Relaxed structures from a DFT study of an adatom of Pt on free-standing monolayer 1T-ZrSe2

They can include metastable forms and reference structures, such as a clean host or a free molecule. Learned potentials proposed many of the starting structures, and made any amorphous part.

A slab (PtSe72Zr36, charge +2), relaxed in HSE06:
109
Lattice="22.7534 0 0 -11.3767 19.705 0 0 0 19" pbc="T T F"
Se 5.697 1.101 7.7
Se 9.489 1.105 7.704
Se 13.286 1.108 7.725
Se 17.065 1.102 7.73
Se -0.006 4.357 7.748
Se 3.79 4.369 7.713
Se 7.597 4.384 7.704
Se 11.402 4.395 7.729
Se 15.188 4.386 7.749
Se -1.899 7.655 7.729
Se 1.886 7.659 7.706
Se 5.699 7.672 7.701
Se 9.498 7.671 7.724
Se 13.286 7.679 7.749
Se 17.066 7.666 7.749
Se -0.005 10.947 7.706
Se 11.381 10.949 7.73
Se -3.802 10.953 7.729
Se 3.796 10.958 7.71
Se 7.598 10.972 7.736
Se -5.712 14.241 7.749
Se -1.907 14.228 7.707
Se 1.905 14.233 7.71
Se -3.803 17.521 7.714
Se 0.011 17.523 7.702
Se 3.818 17.519 7.736
Se 1.854 1.056 7.795
Se 20.896 1.07 7.804
Se 18.974 4.366 7.762
Se 15.163 10.969 7.763
Se 5.706 14.243 7.755
Se 9.476 14.298 7.806
Se 13.269 14.281 7.806
Se -7.64 17.501 7.796
Se 7.637 17.481 7.805
Se 11.383 17.52 7.82
Zr 3.87 0.047 9.243
Zr 7.624 0.003 9.281
Zr 11.388 0.007 9.269
Zr 18.917 0.023 9.251
Zr -1.896 3.3 9.339
Zr 1.907 3.307 9.302
Zr 5.709 3.32 9.28
Zr 9.487 3.29 9.274
Zr 13.269 3.289 9.308
Zr 17.058 3.307 9.33
Zr -3.781 6.581 9.304
Zr 0.01 6.579 9.29
Zr 3.795 6.582 9.251
Zr 7.594 6.578 9.268
Zr 11.377 6.566 9.308
Zr 15.173 6.573 9.318
Zr 9.465 9.844 9.308
Zr 13.286 9.839 9.33
Zr -5.673 9.86 9.305
Zr -1.887 9.86 9.281
Zr 1.9 9.863 9.266
Zr 5.68 9.855 9.267
Zr -7.573 13.132 9.34
Zr -3.78 13.143 9.291
Zr 0.009 13.138 9.266
Zr 3.798 13.142 9.287
Zr 7.58 13.128 9.332
Zr 11.373 13.091 9.253
Zr -5.665 16.422 9.303
Zr -1.884 16.419 9.252
Zr 1.892 16.415 9.268
Zr 5.677 16.424 9.332
Zr 3.775 19.698 9.309
Zr 0.005 0.013 9.41
Zr -9.469 16.424 9.413
Zr 9.485 16.425 9.449
Se 3.825 2.206 10.846
Se 7.602 2.202 10.833
Se 11.378 2.188 10.846
Se 1.918 5.491 10.849
Se 5.689 5.486 10.833
Se 9.478 5.479 10.846
Se 0.01 8.765 10.843
Se 3.795 8.759 10.828
Se 7.572 8.752 10.846
Se -1.887 12.049 10.843
Se 1.89 12.04 10.837
Se -3.768 15.34 10.85
Se 0.001 15.331 10.829
Se -5.659 18.633 10.847
Se -1.886 18.608 10.834
Se 1.883 18.605 10.847
Se 0.035 2.216 10.917
Se 15.173 2.189 10.868
Se 18.964 2.173 10.881
Se -1.881 5.487 10.878
Se 13.278 5.479 10.871
Se 17.079 5.482 10.882
Se -3.777 8.768 10.863
Se 11.377 8.765 10.868
Se 15.181 8.77 10.882
Se 5.676 12.032 10.862
Se 9.485 12.02 10.868
Se -5.671 12.051 10.878
Se 13.258 12.056 10.882
Se -7.544 15.345 10.918
Se 3.776 15.324 10.862
Se 7.569 15.319 10.933
Se 5.67 18.628 10.867
Se 11.372 15.143 11.042
Se 9.316 18.702 11.041
Se -9.251 18.744 11.107
Pt 11.446 17.56 11.3

A slab (PtSe72Zr36, charge +1, net moment 1 μB), relaxed in HSE06:
109
Lattice="22.7534 0 0 -11.3767 19.705 0 0 0 19" pbc="T T F"
Se 5.675 1.088 7.693
Se 9.475 1.089 7.664
Se 13.286 1.091 7.673
Se 17.08 1.087 7.707
Se 3.77 4.366 7.709
Se 7.576 4.379 7.664
Se 11.387 4.386 7.661
Se 15.188 4.379 7.683
Se 18.986 4.365 7.73
Se -1.889 7.659 7.713
Se 1.883 7.661 7.703
Se 5.679 7.674 7.68
Se 9.483 7.678 7.674
Se 13.281 7.681 7.684
Se 17.077 7.671 7.701
Se -0.003 10.947 7.702
Se -3.794 10.957 7.713
Se 3.79 10.96 7.705
Se 7.587 10.98 7.72
Se 11.377 10.966 7.707
Se 15.168 10.978 7.73
Se -1.906 14.222 7.703
Se 1.905 14.225 7.705
Se -3.816 17.504 7.709
Se 0.004 17.504 7.68
Se 3.821 17.503 7.72
Se 1.84 1.056 7.815
Se 20.91 1.062 7.819
Se -0.002 4.357 7.752
Se -5.71 14.242 7.753
Se 5.708 14.244 7.757
Se 9.479 14.302 7.82
Se 13.27 14.295 7.82
Se -7.647 17.487 7.816
Se 7.643 17.48 7.82
Se 11.379 17.517 7.855
Zr 11.38 0.003 9.221
Zr 9.484 3.287 9.216
Zr 13.27 3.286 9.233
Zr 3.791 6.578 9.246
Zr 7.588 6.572 9.222
Zr 11.375 6.566 9.233
Zr 15.169 6.57 9.244
Zr -1.89 16.417 9.246
Zr 3.838 0.028 9.255
Zr 18.929 0.019 9.262
Zr -1.899 3.29 9.332
Zr 1.904 3.294 9.319
Zr 5.697 3.307 9.257
Zr 17.06 3.301 9.276
Zr -3.785 6.576 9.269
Zr 0.004 6.57 9.286
Zr 9.466 9.845 9.27
Zr 13.284 9.841 9.277
Zr -5.68 9.857 9.269
Zr -1.891 9.857 9.271
Zr 1.897 9.858 9.265
Zr 5.682 9.856 9.254
Zr -7.584 13.133 9.333
Zr -3.791 13.141 9.286
Zr 0.004 13.136 9.265
Zr 3.797 13.141 9.285
Zr 7.586 13.132 9.334
Zr 11.376 13.101 9.263
Zr -5.677 16.424 9.32
Zr 1.895 16.416 9.253
Zr 5.683 16.427 9.333
Zr -3.769 19.702 9.257
Zr 3.777 19.698 9.27
Zr -9.483 16.43 9.473
Zr 9.491 16.428 9.484
Zr -11.372 19.7 9.471
Se 3.834 2.214 10.846
Se 7.606 2.204 10.796
Se 11.376 2.193 10.785
Se 15.155 2.199 10.813
Se 1.914 5.498 10.848
Se 5.7 5.486 10.805
Se 9.482 5.473 10.785
Se 13.271 5.474 10.797
Se 17.059 5.483 10.826
Se 7.578 8.741 10.811
Se 11.377 8.743 10.813
Se 15.173 8.749 10.826
Se -3.79 8.761 10.834
Se 0.004 8.766 10.836
Se 3.796 8.756 10.82
Se -1.888 12.043 10.836
Se 1.889 12.039 10.833
Se -3.763 15.331 10.849
Se -0.001 15.332 10.819
Se -5.647 18.637 10.846
Se -1.88 18.616 10.805
Se 1.877 18.615 10.811
Se 0.013 2.236 10.933
Se 18.933 2.201 10.862
Se -1.899 5.496 10.86
Se -5.671 12.03 10.86
Se 5.673 12.022 10.855
Se 9.482 11.998 10.857
Se 13.268 12.014 10.863
Se -7.538 15.316 10.934
Se 3.766 15.325 10.854
Se 7.55 15.308 10.942
Se 5.65 18.635 10.857
Se 11.374 15.114 11.056
Se -9.27 18.734 11.084
Se 9.294 18.718 11.056
Pt 11.403 17.533 11.339

A slab (PtSe72Zr36, charge +2), relaxed in rev-vdW-DF2:
109
Lattice="22.6628 0 0 -11.3314 19.6266 0 0 0 19" pbc="T T F"
Se 2.082 1.201 7.472
Se 5.755 1.137 7.675
Se 20.624 1.068 7.731
Se -0.031 4.354 7.697
Se 3.864 4.414 7.67
Se -1.938 7.618 7.746
Se 1.908 7.638 7.708
Se -0.014 10.894 7.722
Se -5.704 14.142 7.749
Se -1.905 14.17 7.725
Se 1.89 14.177 7.746
Se 11.237 17.327 7.73
Se -7.577 17.425 7.702
Se -3.764 17.461 7.715
Se 9.478 1.125 7.777
Se 13.227 1.127 7.841
Se 18.818 4.345 7.832
Se 7.632 4.405 7.779
Se 5.715 7.644 7.77
Se 16.972 7.621 7.848
Se -3.818 10.883 7.772
Se 3.801 10.903 7.755
Se 7.59 10.889 7.833
Se 15.085 10.89 7.848
Se 13.173 14.126 7.833
Se 5.677 14.184 7.807
Se 0.01 17.469 7.762
Se 3.789 17.454 7.811
Se 17.02 1.073 7.933
Se 11.378 4.382 7.863
Se 15.127 4.352 7.906
Se 13.234 7.641 7.888
Se 9.485 7.661 7.86
Se 11.333 10.925 7.902
Se 9.439 14.199 7.926
Se 7.589 17.469 7.943
Zr 0.131 0.077 8.75
Zr 3.878 0.037 9.188
Zr 1.972 3.343 9.183
Zr 7.604 0.009 9.323
Zr -1.907 3.303 9.309
Zr 5.709 3.297 9.299
Zr 0.008 6.568 9.258
Zr 3.81 6.582 9.316
Zr -1.887 9.822 9.321
Zr 1.884 9.822 9.297
Zr -3.77 13.081 9.324
Zr 0 13.085 9.302
Zr 3.763 13.074 9.344
Zr -9.426 16.324 9.311
Zr -1.882 16.348 9.304
Zr 1.875 16.349 9.348
Zr -5.639 16.35 9.264
Zr 11.344 -0.001 9.384
Zr 9.459 3.286 9.407
Zr 7.574 6.548 9.402
Zr -3.778 6.554 9.402
Zr -5.666 9.813 9.423
Zr 5.672 9.825 9.375
Zr -7.546 13.078 9.404
Zr 7.54 13.067 9.41
Zr 5.627 16.332 9.417
Zr 3.756 19.624 9.417
Zr 13.213 3.281 9.488
Zr 16.975 3.281 9.526
Zr 11.339 6.547 9.464
Zr 15.107 6.542 9.478
Zr 9.447 9.801 9.483
Zr 13.221 9.81 9.477
Zr 11.329 13.057 9.523
Zr 9.417 16.331 9.55
Zr 7.525 19.614 9.56
Se 0.105 2.175 10.801
Se 3.788 2.19 10.81
Se 1.89 5.418 10.839
Se -9.402 18.632 10.803
Se -5.697 18.555 10.845
Se 7.538 2.172 10.926
Se -1.822 5.432 10.912
Se 5.649 5.446 10.922
Se 0.007 8.702 10.883
Se 3.746 8.711 10.917
Se -1.889 11.993 10.901
Se 1.858 11.978 10.904
Se -0.029 15.245 10.907
Se -7.541 15.333 10.916
Se -3.793 15.281 10.888
Se -1.915 18.516 10.924
Se 11.312 2.154 11.008
Se 18.971 2.206 11.026
Se 9.431 5.447 11.011
Se -3.736 8.729 10.967
Se 7.52 8.721 11.002
Se 15.138 8.741 11.042
Se -5.64 12.026 10.969
Se 5.615 11.975 10.968
Se 13.257 12.016 11.05
Se 3.727 15.234 10.962
Se 7.471 15.187 11.041
Se 11.391 15.327 11.024
Se 1.85 18.501 10.974
Se 5.563 18.5 11.046
Se 15.099 2.149 11.058
Se 13.225 5.458 11.062
Se 17.035 5.475 11.05
Se 11.338 8.725 11.06
Se 9.41 12.001 11.052
Pt 10.865 19.366 11.191
Se 8.861 18.189 11.528

A slab (PtSe72Zr36), relaxed in rev-vdW-DF2:
109
Lattice="22.6628 0 0 -11.3314 19.6266 0 0 0 19" pbc="T T F"
Se 9.427 1.074 7.636
Se 13.234 1.074 7.636
Se 7.532 4.356 7.636
Se 11.33 4.361 7.613
Se 15.129 4.356 7.636
Se 9.435 7.653 7.635
Se 13.226 7.653 7.635
Se 5.639 1.075 7.69
Se 17.022 1.075 7.689
Se 3.735 4.346 7.716
Se 18.927 4.346 7.716
Se -1.876 7.632 7.709
Se 1.875 7.632 7.71
Se 5.639 7.647 7.671
Se 17.022 7.647 7.67
Se -3.772 10.916 7.709
Se -0.001 10.904 7.708
Se 3.77 10.915 7.709
Se 7.546 10.948 7.715
Se 11.331 10.934 7.689
Se 15.115 10.948 7.715
Se -1.897 14.164 7.71
Se 1.895 14.164 7.709
Se -3.812 17.418 7.716
Se -0.001 17.416 7.671
Se 3.81 17.418 7.716
Se 1.819 1.056 7.837
Se 20.843 1.056 7.837
Se -0.001 4.338 7.768
Se -5.687 14.187 7.768
Se 5.686 14.187 7.767
Se 9.438 14.252 7.836
Se 13.223 14.252 7.837
Se -7.62 17.404 7.837
Se 7.618 17.403 7.836
Se 11.331 17.446 7.891
Zr 11.33 0.002 9.21
Zr 9.443 3.272 9.196
Zr 13.219 3.272 9.196
Zr 7.555 6.541 9.209
Zr 11.33 6.541 9.196
Zr 15.106 6.541 9.209
Zr 3.793 0.009 9.291
Zr 18.869 0.01 9.288
Zr 5.666 3.28 9.262
Zr 16.996 3.28 9.261
Zr -3.777 6.544 9.273
Zr -0.001 6.538 9.309
Zr 3.775 6.544 9.275
Zr -5.664 9.812 9.273
Zr -1.888 9.814 9.293
Zr 1.886 9.814 9.293
Zr 5.662 9.812 9.273
Zr 9.434 9.809 9.259
Zr 13.226 9.808 9.26
Zr -3.783 13.087 9.308
Zr -0.001 13.083 9.293
Zr 3.78 13.087 9.307
Zr 11.329 13.067 9.29
Zr -1.888 16.354 9.275
Zr 1.885 16.354 9.274
Zr -3.771 19.622 9.261
Zr 3.768 19.622 9.261
Zr 1.896 3.271 9.366
Zr 20.766 3.271 9.367
Zr 7.556 13.076 9.366
Zr 15.103 13.076 9.366
Zr -5.662 16.362 9.366
Zr 5.66 16.363 9.365
Zr 9.453 16.361 9.538
Zr 13.208 16.362 9.54
Zr 11.331 19.613 9.54
Se 7.58 2.196 10.816
Se 11.33 2.189 10.783
Se 15.081 2.196 10.815
Se 9.449 5.448 10.783
Se 13.213 5.448 10.783
Se 5.691 5.463 10.829
Se 16.971 5.463 10.828
Se 7.557 8.695 10.828
Se 11.33 8.693 10.815
Se 15.104 8.695 10.828
Se -1.867 18.553 10.829
Se 1.865 18.553 10.829
Se 3.832 2.213 10.894
Se 18.829 2.212 10.893
Se -1.904 5.484 10.9
Se 1.902 5.484 10.901
Se -3.784 8.72 10.865
Se -0.001 8.731 10.88
Se 3.782 8.72 10.865
Se 9.442 11.929 10.893
Se 13.219 11.929 10.893
Se -5.647 11.965 10.899
Se -1.883 11.99 10.879
Se 1.881 11.99 10.879
Se 5.645 11.966 10.899
Se -3.744 15.261 10.9
Se -0.001 15.271 10.865
Se 3.742 15.261 10.899
Se -5.611 18.569 10.894
Se 5.609 18.569 10.893
Se -0.001 2.238 11.001
Se -7.506 15.236 11
Se 7.504 15.237 10.999
Se 11.33 15.004 11.127
Se -9.219 18.667 11.128
Se 9.216 18.667 11.126
Pt 11.33 17.445 11.387

A slab (PtSe72Zr36, charge -1, net moment 1 μB), relaxed in rev-vdW-DF2:
109
Lattice="22.6628 0 0 -11.3314 19.6266 0 0 0 19" pbc="T T F"
Se 11.33 4.362 7.638
Se 5.637 1.072 7.721
Se 9.428 1.075 7.669
Se 13.23 1.075 7.665
Se 17.025 1.075 7.711
Se 3.738 4.347 7.738
Se 18.926 4.35 7.735
Se 7.533 4.357 7.666
Se 15.127 4.36 7.664
Se -1.88 7.633 7.737
Se 1.878 7.631 7.735
Se 5.641 7.647 7.7
Se 17.021 7.65 7.704
Se 9.436 7.652 7.664
Se 13.227 7.654 7.667
Se -3.776 10.916 7.742
Se -0.002 10.905 7.734
Se 3.773 10.914 7.733
Se 7.547 10.946 7.734
Se 11.333 10.939 7.717
Se 15.117 10.947 7.743
Se -1.898 14.169 7.743
Se 1.892 14.169 7.736
Se -3.81 17.418 7.745
Se -0.003 17.418 7.705
Se 3.807 17.419 7.734
Se 0 4.339 7.79
Se -5.686 14.188 7.8
Se 5.686 14.187 7.787
Se 1.826 1.057 7.858
Se 20.84 1.057 7.854
Se 9.441 14.248 7.855
Se 13.225 14.248 7.861
Se -7.614 17.407 7.863
Se 7.616 17.407 7.852
Se 11.334 17.446 7.9
Zr 11.331 0.004 9.241
Zr 9.441 3.271 9.228
Zr 13.22 3.272 9.225
Zr 7.557 6.542 9.237
Zr 11.331 6.544 9.226
Zr 15.105 6.542 9.239
Zr 3.784 0.003 9.335
Zr 7.553 -0.001 9.294
Zr 15.108 0 9.283
Zr 18.88 0.004 9.324
Zr 5.664 3.273 9.29
Zr 16.998 3.272 9.284
Zr 0.001 6.537 9.33
Zr 3.78 6.539 9.307
Zr 18.881 6.539 9.308
Zr -1.889 9.812 9.32
Zr 1.89 9.814 9.316
Zr 5.671 9.812 9.304
Zr 9.441 9.816 9.285
Zr 13.22 9.815 9.29
Zr 16.992 9.813 9.314
Zr -3.781 13.087 9.339
Zr 0 13.087 9.32
Zr 3.782 13.088 9.327
Zr 11.331 13.079 9.331
Zr -1.891 16.362 9.315
Zr 1.889 16.362 9.308
Zr 1.896 3.268 9.39
Zr 20.766 3.269 9.387
Zr 7.56 13.08 9.386
Zr 15.102 13.08 9.397
Zr -5.664 16.362 9.399
Zr 5.663 16.365 9.385
Zr 9.451 16.361 9.552
Zr 13.211 16.361 9.559
Zr 11.331 19.617 9.554
Se 11.332 2.19 10.814
Se 15.085 2.195 10.849
Se 13.213 5.448 10.813
Se 9.449 5.45 10.813
Se 3.826 2.218 10.925
Se 7.578 2.197 10.855
Se 18.835 2.216 10.918
Se -1.899 5.481 10.924
Se 1.899 5.484 10.925
Se 5.692 5.463 10.859
Se 16.97 5.46 10.858
Se -3.78 8.719 10.899
Se 0.001 8.731 10.904
Se 3.782 8.722 10.894
Se 7.558 8.697 10.857
Se 11.329 8.696 10.852
Se 15.102 8.694 10.863
Se 9.435 11.934 10.921
Se 13.223 11.933 10.926
Se -5.646 11.969 10.933
Se -1.88 11.99 10.908
Se 1.884 11.991 10.903
Se 5.645 11.971 10.922
Se -3.745 15.26 10.934
Se 0.003 15.27 10.9
Se 3.747 15.26 10.922
Se -5.611 18.565 10.929
Se -1.866 18.556 10.865
Se 1.869 18.556 10.859
Se 5.61 18.563 10.917
Se -0.001 2.238 11.031
Se -7.508 15.238 11.04
Se 7.505 15.238 11.028
Se 11.327 14.994 11.165
Se -9.211 18.673 11.167
Se 9.204 18.674 11.161
Pt 11.327 17.447 11.362

A slab (PtSe72Zr36, charge -2), relaxed in rev-vdW-DF2:
109
Lattice="22.6628 0 0 -11.3314 19.6266 0 0 0 19" pbc="T T F"
Se 9.443 1.063 7.725
Se 7.541 4.345 7.687
Se 11.345 4.345 7.688
Se 5.645 7.631 7.687
Se 9.443 7.633 7.651
Se 13.242 7.631 7.688
Se 3.753 10.918 7.724
Se 7.546 10.925 7.688
Se 11.34 10.925 7.688
Se 15.133 10.918 7.726
Se -1.889 14.176 7.748
Se 5.63 1.063 7.759
Se 13.255 1.063 7.759
Se 3.739 4.34 7.75
Se 15.147 4.34 7.751
Se -1.889 7.604 7.82
Se 1.846 7.617 7.758
Se 17.039 7.617 7.76
Se -3.77 10.9 7.757
Se -0.008 10.9 7.756
Se -5.666 14.184 7.757
Se 1.889 14.185 7.756
Se 5.659 14.22 7.759
Se 9.443 14.22 7.752
Se 13.227 14.22 7.76
Se -3.785 17.442 7.757
Se 0.008 17.442 7.757
Se -7.58 17.461 7.82
Se 3.803 17.461 7.82
Se 1.826 1.061 7.901
Se 17.059 1.061 7.902
Se 20.774 1.09 7.938
Se -0.057 4.323 7.901
Se 18.943 4.323 7.902
Se 7.56 17.516 7.902
Se 11.326 17.516 7.902
Zr 7.551 6.541 9.243
Zr 11.334 6.541 9.244
Zr 9.443 9.818 9.244
Zr 7.548 0.013 9.334
Zr 11.338 0.013 9.334
Zr 5.656 3.272 9.31
Zr 9.443 3.276 9.26
Zr 13.229 3.273 9.311
Zr 3.773 6.534 9.31
Zr 15.113 6.534 9.312
Zr 1.896 9.803 9.333
Zr 5.669 9.812 9.259
Zr 13.217 9.812 9.26
Zr 16.99 9.803 9.334
Zr -3.781 13.083 9.334
Zr 0.004 13.083 9.333
Zr 3.791 13.085 9.334
Zr 7.559 13.093 9.311
Zr 11.326 13.093 9.312
Zr 15.096 13.084 9.335
Zr -1.888 16.361 9.334
Zr 3.772 0.01 9.423
Zr 15.114 0.011 9.423
Zr 1.884 3.269 9.404
Zr 17.002 3.269 9.405
Zr 0.006 6.534 9.423
Zr 18.88 6.533 9.423
Zr -1.888 9.806 9.35
Zr -5.673 16.36 9.351
Zr 1.896 16.361 9.351
Zr 5.677 16.357 9.423
Zr 9.443 16.361 9.405
Zr 13.209 16.356 9.423
Zr 18.896 0.007 9.602
Zr 22.654 0.006 9.602
Zr 20.775 3.262 9.602
Se 9.443 5.462 10.833
Se 7.562 8.719 10.833
Se 11.323 8.719 10.834
Se 7.579 2.201 10.885
Se 11.307 2.201 10.885
Se 5.693 5.468 10.881
Se 13.193 5.468 10.882
Se 3.806 8.735 10.884
Se 15.08 8.735 10.885
Se 0.009 8.76 10.95
Se -5.667 11.993 10.919
Se -1.888 12.004 10.92
Se 1.891 11.993 10.918
Se 5.67 11.964 10.885
Se 9.443 11.963 10.882
Se 13.215 11.964 10.886
Se -3.769 15.261 10.92
Se -0.008 15.261 10.92
Se -1.889 18.54 10.919
Se 3.846 2.2 10.964
Se 15.04 2.2 10.965
Se 1.94 5.503 10.964
Se 16.946 5.503 10.965
Se -3.786 8.76 10.95
Se -7.527 15.24 10.951
Se 3.75 15.24 10.95
Se 7.536 15.196 10.965
Se 11.35 15.197 10.966
Se -5.63 18.526 10.95
Se 1.852 18.526 10.95
Se -1.888 5.518 11.081
Se -9.386 18.504 11.081
Se 5.608 18.504 11.081
Se 0.254 2.329 11.238
Se 18.632 2.327 11.238
Se 9.442 18.245 11.238
Pt 20.776 1.092 11.349
